{"compound": "O replacing a dangling-bond N atom whose back-bonds go to two Ga and one Al, near an interface of Si3N4 on polar Al0.25Ga0.75N", "system": "at a depth of 1.1 Å in Al0.25Ga0.75N, measured from interface 2 between its N face (000-1) and Si3N4", "method": "HISS", "remark": "one site in one model; not checked against measurements", "passivation ΔE referenced to molecular O2 and N2, midgap Fermi level of Al0.25Ga0.75N, negative if exothermic [eV]": -4.29}
{"compound": "amorphous InZnO_x (In/Zn = 5/1)", "system": "In atom (with a share of the trapped electrons; neighbours O at 2.20, 2.24, 2.25 and 2.26 Å; nearest metal In at 2.98 Å; 2.81 Å from the defect) at interstitial H (charge -1; as a hydroxyl; nearest metals Zn at 2.5 Å, Zn at 2.7 Å, In at 2.8 Å, In at 2.8 Å and In at 2.9 Å)", "method": "HSE06 ΔSCF on r²SCAN geometries", "remark": "not checked against measurements; a learned potential made the glass; it may ionize in a larger cell; metals trap two of the electrons, and in HSE06 such forms are almost never as stable as charge +1; without the cell's charged background, about 0.2 eV higher per unit of positive charge", "In 3d XPS binding energy shift vs. the mean over In atoms in the defect-free film [eV]": 0.03}
{"compound": "oxygen vacancy in amorphous indium–tungsten–zinc oxide (In:W:Zn atomic ratio 3:1:2)", "system": "3-site average, 2 In + 1 Zn around O", "method": "HSE06", "remark": "a learned potential made the glass; not checked against measurements", "lowest single-hop barrier, charge +2, vacancy moving [eV]": 0.74}
{"compound": "extra oxygen atom in an interstitial position near the boundary between HfO2/SiO2 and the (001) face of Si0.75Ge0.25 strained to match silicon", "system": "0.0 Å into the Si0.75Ge0.25 from interface 1, the upper (001) face of Si0.75Ge0.25 against SiO2, bonded to 2 Si at charge 0, bonded to 2 Si at charge -2, Fermi level at the VBM of Si0.75Ge0.25, against O2 molecules", "method": "r2SCAN", "remark": "one site in one model; the defect moves or rebonds away from this site; not converged with the cell's size; not checked against measurements", "formation energy for a defect charge of 0 [eV]": -4.03}
{"compound": "TiSi2", "space_group": "No. 63", "system": "Pd on the Si site (Pd_Si), most favorable crystallographically distinct site", "method": "PBEsol on r²SCAN geometries", "remark": "not checked against measurements", "heat of solution of palladium (references: bulk Pd and bulk Si) [eV]": -0.54}
{"compound": "dissociation of adsorbed N2O into N2* and O* on Ru(0001) bearing 1.3 2,3-dimethyl-1,3-butadiene per nm²", "system": "1.59 nm² cell, dmbd: 2,3-dimethylbutadiene", "method": "RPBE//rev-vdW-DF2", "remark": "not checked against measurements", "energy of reaction with all species adsorbed separately [eV]": -3.05}
{"compound": "Al-doped CdTe (F-43m, 4.5×10²⁰ cm⁻³, 3.12% of Cd sites substituted)", "system": "non-SOC calculation, ordered array of charge-neutral dopants, undoped r2SCAN+rVV10 cell parameters", "method": "LAK on r²SCAN geometries", "remark": "not checked against measurements", "change in VBM energy due to doping, with the host atom cores as reference [eV]": -0.056, "VBM spectral weight [%]": 97, "Al contribution to the valence band maximum [%]": 0.1, "CBM shift upon doping, with host-core alignment [eV]": -0.080, "band-unfolding weight of the CBM state [%]": 97, "Al character of the CBM [%]": 2.4}
{"compound": "the aqueous cleavage of the Si-N bond of Si(CH3)3-NHSiH3 (a cluster model of SiCN) by OH⁻ with N(CH3)4⁺", "system": "3 further explicit waters, etchant at 1 mol/L, its parts already together, associative path", "method": "r²SCAN-D4/SMD//B3LYP-D4", "remark": "this method missed its lab check; ωB97M-V's Si-N barriers are far below those from measured etch rates", "ΔG‡(25 °C, largest rise from reactants or any earlier minimum) [kJ mol⁻¹]": 85.2, "log₁₀(k_TST/s⁻¹) per bond (25 °C, [preassociated etchant] = 1 M)": -2.1}